Simulation summary

intermetallic LiNiAl2 (Fm-3m, cubic) (at the lattice parameters of LiPtAl2) was studied in r2SCAN meta-GGA, where its net spin moment equals 0.00 μ_B/atom.

FeCo3B2 (iron cobalt boride) (Fmm2, orthorhombic) was studied in DFT (PBEsol), where its net spin moment equals 0.80 μ_B/atom.

Fe3Al2Si (iron aluminum silicide) (P4/mmm, tetragonal) was studied in LDA+SOC (remark: doubtful: the result may owe much to the strain of another method's geometry), where its net spin moment equals 0.21 μ_B/atom.

CoNbO3 (cobalt niobium oxide) (R-3, rhombohedral) was studied in PBEsol+SOC, where its net spin moment equals 0.00 μ_B/atom.

Within DFT (PBEsol), intermetallic TiAu2 (I4/mmm, tetragonal) (uniaxial [100] strain of +2.4%) is found to have a net spin moment of 0.10 μ_B/atom.

FrRhF6 (francium rhodium fluoride) (R-3, rhombohedral) was studied in r2SCAN+rVV10, where its net spin moment equals 0.25 μ_B/atom.

GdTeSe2O (P4/nmm, tetragonal) (at the lattice parameters of LaTeSe2O) was studied in HSE06 hybrid DFT, where its net spin moment equals 1.40 μ_B/atom.

intermetallic CrAu5 (Cmmm, orthorhombic) was studied in HSE06 hybrid DFT, where its net spin moment equals 0.00 μ_B/atom.

Within PBEsol+SOC, MnPd5 (P-62m) (+6.75% shear strain between [1-100] and [11-20]) (remark: not the ground state) is found to have a net spin moment of 0.80 μ_B/atom.

ScMnCo4 (F-43m) (on the lattice of YMnCo4) was studied in r2SCAN meta-GGA, where its net spin moment equals 1.73 μ_B/atom.

Within DFT-LDA, intermetallic Ta2MnVPt4 (Cmmm, orthorhombic) is found to have a net spin moment of 0.28 μ_B/atom.

Within DFT (PBEsol), Mg3VO4 (P2/c) (-1.2% biaxial strain in the (100) plane) is found to have a net spin moment of 0.00 μ_B/atom.

AgMn2InTe4 (silver manganese indium telluride) (I-42m, tetragonal) was studied in DD-RSH-CAM, where its net spin moment equals 0.00 μ_B/atom.

LiFeTi2O6 (lithium iron titanium oxide) (R3, rhombohedral) was studied in HSE06 hybrid DFT (remark: not the ground state), where its net spin moment equals 0.50 μ_B/atom.

Within DFT (PBEsol), YMnF6 (yttrium manganese fluoride) (Fm-3m, cubic) is found to have a net spin moment of 0.50 μ_B/atom.

GdScO2 (gadolinium scandium oxide) (R-3m, rhombohedral) (P = 4 GPa) was studied in optB86b-vdW+U, where its net spin moment equals 1.75 μ_B/atom.

Within r2SCAN meta-GGA, BaIrPdO6 (barium iridium palladium oxide) (P312, trigonal) is found to have a net spin moment of 0.33 μ_B/atom.

Mn2P (manganese phosphide) (P4/nmm, tetragonal) (at the lattice parameters of Mn2As) was studied in DFT (PBEsol), where its net spin moment equals 1.63 μ_B/atom.

Within DFT (PBEsol), intermetallic Ti2Ag5Au (Cmmm, orthorhombic) is found to have a net spin moment of 0.12 μ_B/atom.

Within r2SCAN meta-GGA, intermetallic Mo3Rh2Co (P-6m2, hexagonal) (P = 4 GPa) is found to have a net spin moment of 0.15 μ_B/atom.

Within LAK, CsLiMnTe2 (cesium lithium manganese telluride) (I-4m2, tetragonal) (remark: not the ground state) is found to have a net spin moment of 1.00 μ_B/atom.

Within HSE06 hybrid DFT, intermetallic Sc3Mn2Zn (P4/mmm, tetragonal) is found to have a net spin moment of 1.23 μ_B/atom.

Ba2TiMnO6 (barium titanium manganese oxide) (Fm-3m, cubic) was studied in HISS (remark: not the ground state), where its net spin moment equals 0.30 μ_B/atom.

CaCo2O6 (calcium cobalt oxide) (P-31m, trigonal) (uniaxial [11-20] strain of +1.5%) was studied in HSE12s, where its net spin moment equals 0.44 μ_B/atom.

Within rMS-RPBEl, CoInO4 (cobalt indium oxide) (P21/c, monoclinic) (at the lattice parameters of IrInO4) is found to have a net spin moment of 0.33 μ_B/atom.

intermetallic Fe2Co (I4/mmm, tetragonal) (P = 16 GPa) was studied in r2SCAN+rVV10, where its net spin moment equals 2.41 μ_B/atom.

FeAlO4 (iron aluminum oxide) (P21/c, monoclinic) (at the lattice parameters of RuAlO4) was studied in r2SCAN meta-GGA, where its net spin moment equals 0.51 μ_B/atom.

Within r2SCAN meta-GGA, CuMn2InTe4 (I-42m) is found to have a net spin moment of 0.00 μ_B/atom.

Within DFT-LDA, Mg2Mn3O8 (magnesium manganese oxide) (P63mc, hexagonal) is found to have a net spin moment of 0.69 μ_B/atom.

Within rVV10, MnGaGe (P4/nmm) is found to have a net spin moment of 0.68 μ_B/atom. In experiments on MnGaGe (P4/nmm), the saturation moment per atom is 0.553 μB (Cu2Sb type).

Within DFT-LDA, intermetallic Sc5Co4Fe (P4/mmm, tetragonal) is found to have a net spin moment of 0.16 μ_B/atom.

Within rVV10, HfV2S2Se3Te (Cm) is found to have a net spin moment of 0.23 μ_B/atom.